First-principles data

reaction hfac* → CF2C(O)CHC(CF3)O* + F* on Al/Cu-terminated η2-CuAl(001) (axes b < c < a), hfac: hexafluoroacetylacetonate by rev-vdW-DF2 → carbon-fluorine distance in the activated complex (bond being broken) 1.57 angstrom, absolute value of the transition-state imaginary frequency, frozen slab 49 cm^-1, net Bader charge on the adsorbate in the activated complex -2.51 e, zero-point energy correction to the forward activation energy -0.03 eV